| crystal | symmetry | case | theory | result |
|---|---|---|---|---|
| lutetium zinc gallium carbide (LuZnGaC2) | P3m1 | - | r2SCAN+D4 | volume 12.4 Å³ per atom |
| intermetallic AgAu2 | I4/mmm | - | r2SCAN with the coupling to phonons | Sommerfeld coefficient γ in r2SCAN 2.23 mJ/(mol K²) |
| cesium yttrium mercury selenide (CsYHgSe3) | Cmcm | - | r2SCAN+rVV10 | formation energy -1.47 eV per atom |
| SrAsH | Cmcm | - | r²SCAN | volume 20.2 Å³ per atom |
| Na2TiTeO6 | R3 | - | PBEsol, on the structure from HSE06, of the electrons alone, at long wavelengths | refractive index in PBEsol 1.947; birefringence in PBEsol 0.385 |
| intermetallic NaCa2 | I4/mmm | - | r²SCAN | formation energy 0.05 eV per atom |
| intermetallic BaCu2Ga | R-3m | - | isotropic Eliashberg theory in PBEsol | superconducting temperature by isotropic Eliashberg theory 1.0 K |
| lithium germanide (Li3Ge) | Fm-3m | - | GGA-PBEsol | computed band gap 0.00 eV |
| YB3C3 | Cmme | - | r²SCAN | formation energy -0.32 eV per atom |
| triclinic dimagnesium diborate | - | - | r²SCAN | formation energy -2.85 eV per atom |
| B2 CuBe | - | - | GGA-PBEsol | logarithmic mean energy of the phonons that couple 28.8 meV; product of λ and the phonons' mean square energy 479 meV² |
| RbInBr2 | P4/nmm | - | HSE | computed band gap 2.59 eV |
| thallous formate | Cmcm | - | r2SCAN, of the electrons alone, at long wavelengths | refractive index 1.825; birefringence 0.146 |
| cesium yttrium telluride (CsYTe2) | R-3m | - | r2SCAN+rVV10 | electron mass in the lightest direction 0.45 mₑ; electron mass in the heaviest direction 8.20 mₑ; density-of-states mass of the electrons 1.98 mₑ; electrons' distance to the next band at their edge 0.34 eV; electrons' least distance to the next band, among the states near their edge 0.25 eV; hole mass in the lightest direction 0.43 mₑ |
| ScAsSe | P4/nmm | - | rev-vdW-DF2 | formation energy -1.29 eV per atom |
| NaMg(SO4)F | C2/c | - | r²SCAN | formation energy -2.40 eV per atom |
| Hg3TiMoO2F8 | Pc | - | HSE | computed least direct gap 3.31 eV |
| sodium beryllium phosphide (NaBe4P3) | P4/mmm | - | r2SCAN+rVV10 | density 2.16 g/cm³; energy above competing phases 35 meV/atom; cohesive energy 3.83 eV/atom |
| SrPoF6 | R-3 | window: 120 400 | GGA-PBEsol | highest vibration at Γ, without the longitudinal shift 506 cm⁻¹ |
| scandium molybdenum carbide (ScMo3C4) | P-3m1 | - | GGA-PBE | formation energy -0.15 eV per atom |
| lithium barium chloride (LiBaCl3) | R-3c | - | r²SCAN | density 3.50 g/cm³; energy above competing phases 35 meV/atom; cohesive energy 4.07 eV/atom |
| ZrOTe | P4/nmm | - | r²SCAN | magnetic moment 0.00 μB per atom |
| lanthanum rhodium sulfide (LaRhS3) | Cmcm | - | r²SCAN | formation energy -1.51 eV per atom |
| ZnBe2WN4 | Pc | - | HSE | computed band gap 3.74 eV |